Simulation summary

compound  space group  theory  elastic constant (C44) [GPa]  elastic constant (C55) [GPa]  elastic constant (C66) [GPa]  elastic constant (C15) [GPa]  elastic constant (C25) [GPa]  elastic constant (C35) [GPa]
monoclinic Lu2GeO5  C2/c, #15  r2SCAN meta-GGA  54.2  77.0  49.4  -12.2  -0.5  22.3